Calculated properties

## FePt₂Be (P4/mmm)
DFT-r2SCAN results
Fe-site Vzz: 4.01 ×10²¹ V/m²
electric field gradient asymmetry η at the iron nucleus: 0.00
Be-site Vzz: -0.07 ×10²¹ V/m²
electric field gradient asymmetry η at the beryllium nucleus: 0.00
modulus of the beryllium nuclear quadrupole coupling e²Qq/h: 0.093 MHz
highest NQR transition frequency for Be: 0.047 MHz

## C12H9ClN2O2Ru (P-1)
r2SCAN+rVV10 results
Ru-site Vzz: 2.64 ×10²¹ V/m²
electric field gradient asymmetry η at the ruthenium nucleus: 0.40
modulus of the ruthenium nuclear quadrupole coupling e²Qq/h: 29.4 MHz
highest NQR transition frequency for Ru: 8.56 MHz
Cl-site Vzz: 13.2 ×10²¹ V/m²
electric field gradient asymmetry η at the chlorine nucleus: 0.07

## ThPuBr₆ (R-3)
r2SCAN+U results
Th-site Vzz: -1.05 ×10²¹ V/m²
electric field gradient asymmetry η at the thorium nucleus: 0.00
modulus of the thorium nuclear quadrupole coupling e²Qq/h: 79.1 MHz
highest NQR transition frequency for Th: 23.7 MHz
Br-site Vzz: 11.0 ×10²¹ V/m²
electric field gradient asymmetry η at the bromine nucleus: 0.38

## Zr₂Ni₂InSb (I-42d)
DFT-r2SCAN results
Zr-site Vzz: -2.39 ×10²¹ V/m²
electric field gradient asymmetry η at the zirconium nucleus: 0.93
modulus of the zirconium nuclear quadrupole coupling e²Qq/h: 10.2 MHz
highest NQR transition frequency for Zr: 2.72 MHz
Ni-site Vzz: 2.13 ×10²¹ V/m²
electric field gradient asymmetry η at the nickel nucleus: 0.96

## BaOsH₉ (P6₃/mmc)
DFT-r2SCAN results
Ba-site Vzz: -7.24 ×10²¹ V/m²
electric field gradient asymmetry η at the barium nucleus: 0.00
modulus of the barium nuclear quadrupole coupling e²Qq/h: 41.3 MHz
highest NQR transition frequency for Ba: 20.7 MHz

## La₃In₂Ga₄ (C2/m)
DFT-r2SCAN results
In-site Vzz: 0.71 ×10²¹ V/m²
electric field gradient asymmetry η at the indium nucleus: 0.42
modulus of the indium nuclear quadrupole coupling e²Qq/h: 13.3 MHz
highest NQR transition frequency for In: 2.19 MHz

## TiNiRhCu (Pmmm)
DFT-r2SCAN results
Ti-site Vzz: 0.66 ×10²¹ V/m²
electric field gradient asymmetry η at the titanium nucleus: 0.48
modulus of the titanium nuclear quadrupole coupling e²Qq/h: 3.92 MHz
highest NQR transition frequency for Ti: 0.819 MHz
Ni-site Vzz: -3.64 ×10²¹ V/m²
electric field gradient asymmetry η at the nickel nucleus: 0.82

## BaIn₂Al (Cmcm)
DFT-r2SCAN results
Ba-site Vzz: 4.74 ×10²¹ V/m²
electric field gradient asymmetry η at the barium nucleus: 0.12
modulus of the barium nuclear quadrupole coupling e²Qq/h: 27.1 MHz
highest NQR transition frequency for Ba: 13.6 MHz
In-site Vzz: 5.79 ×10²¹ V/m²
electric field gradient asymmetry η at the indium nucleus: 0.01

## CuIn (P6/mmm)
DFT-r2SCAN results
Cu-site Vzz: -2.19 ×10²¹ V/m²
electric field gradient asymmetry η at the copper nucleus: 0.55
modulus of the copper nuclear quadrupole coupling e²Qq/h: 11.7 MHz
highest NQR transition frequency for Cu: 6.11 MHz

## YNi₅Sb₃ (Cmcm)
DFT-r2SCAN results
Y-site Vzz: 2.97 ×10²¹ V/m²
electric field gradient asymmetry η at the yttrium nucleus: 0.86

## Sn3SbSe2 (Pnma)
r2SCAN+rVV10 results
Sb-site Vzz: 12.2 ×10²¹ V/m²
electric field gradient asymmetry η at the antimony nucleus: 0.28
modulus of the antimony nuclear quadrupole coupling e²Qq/h: 160 MHz
highest NQR transition frequency for Sb: 47.4 MHz

## MgIn5Ga2 (I4/mmm)
DFT-r2SCAN results
Mg-site Vzz: -0.57 ×10²¹ V/m²
electric field gradient asymmetry η at the magnesium nucleus: 0.00
modulus of the magnesium nuclear quadrupole coupling e²Qq/h: 2.74 MHz
highest NQR transition frequency for Mg: 0.822 MHz
Ga-site Vzz: -1.05 ×10²¹ V/m²
electric field gradient asymmetry η at the gallium nucleus: 0.14

## Ag₂Zn₂Ga₅ (P-1)
DFT-r2SCAN results
Ag-site Vzz: -5.78 ×10²¹ V/m²
electric field gradient asymmetry η at the silver nucleus: 0.26
Zn-site Vzz: -4.97 ×10²¹ V/m²
electric field gradient asymmetry η at the zinc nucleus: 0.11
modulus of the zinc nuclear quadrupole coupling e²Qq/h: 14.7 MHz
highest NQR transition frequency for Zn: 4.39 MHz

## CsInGa₂Cl₈ (P-3)
r2SCAN+rVV10 results
Cs-site Vzz: 1.13 ×10²¹ V/m²
electric field gradient asymmetry η at the cesium nucleus: 0.00
modulus of the cesium nuclear quadrupole coupling e²Qq/h: 0.094 MHz
highest NQR transition frequency for Cs: 0.020 MHz
In-site Vzz: -2.72 ×10²¹ V/m²
electric field gradient asymmetry η at the indium nucleus: 0.00

## K₂Sc₂P₂O (I4/mmm)
DFT-r2SCAN results
K-site Vzz: 0.135 ×10²¹ V/m²
electric field gradient asymmetry η at the potassium nucleus: 0.00
modulus of the potassium nuclear quadrupole coupling e²Qq/h: 0.197 MHz
highest NQR transition frequency for K: 0.099 MHz
Sc-site Vzz: 2.90 ×10²¹ V/m²
electric field gradient asymmetry η at the scandium nucleus: 0.78

## La₆Mg₂₂Al (Fm-3m)
DFT-r2SCAN results
La-site Vzz: 11.6 ×10²¹ V/m²
electric field gradient asymmetry η at the lanthanum nucleus: 0.00
modulus of the lanthanum nuclear quadrupole coupling e²Qq/h: 57.8 MHz
highest NQR transition frequency for La: 12.4 MHz
Al-site Vzz: 0.00 ×10²¹ V/m²

## La₂AgAl₇ (P-4m2)
DFT-r2SCAN results
La-site Vzz: 3.85 ×10²¹ V/m²
electric field gradient asymmetry η at the lanthanum nucleus: 0.65
modulus of the lanthanum nuclear quadrupole coupling e²Qq/h: 19.2 MHz
highest NQR transition frequency for La: 3.93 MHz
Ag-site Vzz: -5.24 ×10²¹ V/m²
electric field gradient asymmetry η at the silver nucleus: 0.00

## YZrAu₄ (P4/mmm)
DFT-r2SCAN results
Y-site Vzz: -0.85 ×10²¹ V/m²
electric field gradient asymmetry η at the yttrium nucleus: 0.00
Zr-site Vzz: -3.51 ×10²¹ V/m²
electric field gradient asymmetry η at the zirconium nucleus: 0.00
modulus of the zirconium nuclear quadrupole coupling e²Qq/h: 14.9 MHz
highest NQR transition frequency for Zr: 4.48 MHz

## C₁₆H₁₃N₃O₆S (P-1)
r2SCAN+rVV10 results
S-site Vzz: 6.00 ×10²¹ V/m²
electric field gradient asymmetry η at the sulfur nucleus: 0.18
modulus of the sulfur nuclear quadrupole coupling e²Qq/h: 10.1 MHz
highest NQR transition frequency for S: 5.06 MHz

## RbPbYTe₃ (P2₁/m)
r2SCAN+rVV10 results
Rb-site Vzz: -2.60 ×10²¹ V/m²
electric field gradient asymmetry η at the rubidium nucleus: 0.93
modulus of the rubidium nuclear quadrupole coupling e²Qq/h: 8.38 MHz
highest NQR transition frequency for Rb: 4.76 MHz
Pb-site Vzz: -8.70 ×10²¹ V/m²
electric field gradient asymmetry η at the lead nucleus: 0.95

## Pd₁₅AlSn₄ (P4/mmm)
DFT-r2SCAN results
Al-site Vzz: -0.06 ×10²¹ V/m²
electric field gradient asymmetry η at the aluminum nucleus: 0.00
modulus of the aluminum nuclear quadrupole coupling e²Qq/h: 0.198 MHz
highest NQR transition frequency for Al: 0.059 MHz

## CaMgOS (Pca2₁)
DFT-r2SCAN results
Ca-site Vzz: -2.36 ×10²¹ V/m²
electric field gradient asymmetry η at the calcium nucleus: 0.95
modulus of the calcium nuclear quadrupole coupling e²Qq/h: 2.33 MHz
highest NQR transition frequency for Ca: 0.451 MHz
Mg-site Vzz: 2.72 ×10²¹ V/m²
electric field gradient asymmetry η at the magnesium nucleus: 0.08

## YCoC (P4/mmm)
DFT-r2SCAN results
C-site Vzz: -2.74 ×10²¹ V/m²
electric field gradient asymmetry η at the carbon nucleus: 0.00

## Y₃Mg₃ZnAl₂ (P-62m)
DFT-r2SCAN results
Zn-site Vzz: -0.94 ×10²¹ V/m²
electric field gradient asymmetry η at the zinc nucleus: 0.00
modulus of the zinc nuclear quadrupole coupling e²Qq/h: 2.78 MHz
highest NQR transition frequency for Zn: 0.834 MHz
Al-site Vzz: -1.36 ×10²¹ V/m²
electric field gradient asymmetry η at the aluminum nucleus: 0.00